Task: estimate the r2SCAN result for a F–Pt defect pair (F_i–Pt_Si) in diamond cubic silicon (space group Fd-3m) (in the q = -1 charge state) (remark: such values missed their lab check; one k-point can split like atoms by about 0.3 eV; the frozen core may make Si's shifts 10 to 20% too large).
Answer: initial-state chemical shift of the silicon 2p binding energy, referenced to the perfect lattice, for the atom with the higher value of 2 distinct kinds lying 4.9 Å from the centre of the defect -0.32 eV and Si 2p EB(defective) − EB(pristine) in the initial-state picture for an atom 6.0 Å from the defect centre -0.43 eV